Q: What does DFT (r2SCAN) give for Zr2Pd4GaAl (space group P-3m1)?
A: The wavelength of the dip in reflectivity is 700 nm and the R_min at the reflectivity dip is 31 %.

Task: estimate the r2SCAN+rVV10 result for Ca4Bi2Sb (space group I-42d).
Answer: bulk elastic modulus 40 GPa

Q: What does DFT (r2SCAN) give for SrNiPdAs2 (space group P4/nmm)?
A: The Im ε_inter at ħω = 0.5 eV is 75, the Im ε_inter at ħω = 0.75 eV is 41, the Im ε_inter at ħω = 1 eV is 36, the Im ε_inter at ħω = 1.25 eV is 17, the Im ε_inter at ħω = 1.5 eV is 11 and the Im ε_inter at ħω = 2 eV is 6.8.

Task: estimate the DFT (r2SCAN) result for FeAgGa (space group P4/nmm).
Answer: DOS(EF) 0.28 per eV per atom

Task: estimate the r2SCAN+rVV10 result for K2HgZn2Se4 (space group C2/m).
Answer: theoretical lowest direct bandgap including spin-orbit interaction 1.08 eV

Task: estimate the r2SCAN+U result for BaCu3Rh4O12 (space group Im-3).
Answer: real part of the dielectric function at 633 nm 11 and ε″(633 nm) 6.6

Task: estimate the DFT (r2SCAN) result for RbF·H2O (space group Pnma).
Answer: 4p orbital population per Rb atom (occupied states) 6.0, rubidium 4p band centre (filled states only, valence band top at zero) -7.52 eV, 2p orbital population per O atom (occupied states) 5.1, oxygen 2p band centre (filled states only, valence band top at zero) -2.06 eV, 1s orbital population per H atom (occupied states) 0.4 and hydrogen 1s band centre (filled states only, valence band top at zero) -5.39 eV

Q: What does DFT (r2SCAN) give for Li3HF2 (space group P3m1)?
A: The electron density-of-states effective mass is 0.85 m_e, the effective density of states in the conduction band at 300 K is 2e+19 cm⁻³, the splitting between the lowest and second-lowest conduction bands is 2.51 eV, the hole effective mass is 2.1 m_e, the hole DOS effective mass is 5.5 m_e and the valence band effective density of states Nv at 300 K is 3.2e+20 cm⁻³.